Compound & Space group & System & Functional & Remark & V_rel (q = +2, EF = VBM) [Å3] & Defect relaxation volume in charge state +2 at EF = E_CBM [Å3] & Sensitivity of the defect formation energy to biaxial tensile strain in the (001) plane, charge state +2, electron chemical potential at the VBM [meV/%] & Slope of defect formation energy vs. tensile strain, uniaxial stress along [100], charge +2, Fermi level at the valence band edge [meV/%] \\
\hline
monoclinic ZrO2 & #14 & (N_O + Sc_Zr) complex, lowest formation energy configuration for each q & hybrid DFT (HSE06) & the spin is unsure; not checked against measurements & 1.4 & 0.3 & 11 & -14 \\